crystal  symmetry  case  functional  remark  ΔE_f [eV]
Ga₅Al₂Sb₇  R3m, #160  neutral Al-on-Sb antisite defect (site 6 of 7), 42-atom cell, from the pure elements  SevenNet-0 (machine-learned potential)  -  0.98
Pt₂BiSb  P6̄m2, #187  neutral interstitial O, 32-atom cell, from the pure elements  MACE-MPA-0 (machine-learned potential)  -  -0.25
ordered Sn₀.₅Si₀.₁₂₅Ge₀.₃₇₅  Pm, #6  neutral missing Ge atom (next to 1 Si and 3 Sn), 32-atom cell, from the pure elements  AM05  doubtful: it includes the strain energy of another functional's geometry  0.60
Sr₄N₂HBr  R3̄m, #166  neutral missing Sr atom (3-fold site), 32-atom cell, from the pure elements  DFT-HSE06  doubtful: it includes the strain energy of another functional's geometry  4.26